Computed values

formula & theory & remark & result \\
\hline
cubic NbN (100) on top of trigonal Ge$_{2}$Sb$_{2}$Te$_{5}$ (0001) & r²SCAN+rVV10 & this method failed a lab check: work of separation & ideal work of separation (W$_{sep}$) 0.71 J m⁻² \\
Pm-3m NiAl(110) on Fm-3m HoS(100) & r²SCAN+rVV10 & - & ideal work of separation (W$_{sep}$) 1.79 J m⁻²; minimum distance across the interface d$_{min}$ 2.29 Å; contact potential difference Φ(NiAl) − Φ(HoS) 2.43 eV \\